DFT results

## ordered CdS0.6Te0.4 (space group Imm2, No. 44)
GGA-PBEsol results
bulk modulus: 51 GPa

## SrPbAl2O6 (space group Fm-3m)
PBEsol+D3(BJ) results
bulk modulus: 171 GPa

## Zr4Ti2NbBi (space group Amm2)
PET-OMat-S (machine-learned potential) results
bulk modulus: 93 GPa

## In3GaP2Sb2 (space group R3m, No. 160)
GGA-PBEsol results
bulk modulus: 55 GPa

## Ba2Ag (space group Pnma, No. 62)
PET-MAD-S 1.6 (machine-learned potential) results
bulk modulus: 13 GPa

## La2SeSO2 (space group Cmc2_1, No. 36)
SevenNet-l3i5 (machine-learned potential) results
bulk modulus: 81 GPa

## Ta2Ti3Nb4 (space group Fmmm)
PET-MAD-S 1.6 (machine-learned potential) results
bulk modulus: 120 GPa

## Sc6As4SeS (space group C2, No. 5)
PET-OMat-S (machine-learned potential) results
bulk modulus: 85 GPa

## Ti8Fe6IrRh (space group I4/mmm, No. 139)
GGA-PBEsol results
bulk modulus: 210 GPa

## GaAlS3 (space group Pnma)
GGA-PBEsol results
bulk modulus: 43 GPa

## BaSrTiSnO6 (space group F-43m, No. 216)
rigid-ion Morse (force field) results
bulk modulus: 160 GPa

## Zr4I4BrCl3 (space group P1, No. 1)
r2SCAN+D3(BJ) results
bulk modulus: 25 GPa